Simulation summary

bare Cu(111) versus methylated amorphous SiO2 (a model of SiOCH), with 2.8 Si-CH3 and 1.4 OH per nm², initial uptake of bis(ethylcyclopentadienyl)ruthenium after the inhibitor benzenethiol (100 Pa; a full layer wherever it stays), partial pressure of the precursor: 10 Pa; transition-state theory on optB88-vdW//r²SCAN+rVV10 (no better than guessing on published processes) (remark: r2SCAN+rVV10 missed its lab check on sticking probabilities; first steps on ideal surfaces, not a film's selectivity; one patch of a glass that a learned potential made; the limits are for a further step that takes 1 s or no time; the slab may have a lower form; this approach missed its lab check on selectivity; uptake on Cu(111) is rough; uptake on SiOCH may be too high); lower limit of log10 of the uptake rate on Cu(111) over that on SiOCH (150 °C): -22.4; lower limit of log10 of the uptake rate on Cu(111) over that on SiOCH (250 °C): -15.9; upper limit of log10 of the uptake rate on Cu(111) over that on SiOCH (150 °C): -5.7; upper limit of log10 of the uptake rate on Cu(111) over that on SiOCH (250 °C): -5.4